{"formula": "CuO", "sg": "P42/mmc", "case": "(101) surface, 10.2 Å film", "xc": "r2SCAN meta-GGA", "remark": "doubtful: it includes the strain energy of another functional's geometry", "surface energy [J/m2]": 0.84}
{"formula": "NiCuAl", "sg": "P3m1", "case": "(11-20) surface, 6.7 Å film", "xc": "EAM (force field)", "surface energy [J/m2]": 1.50}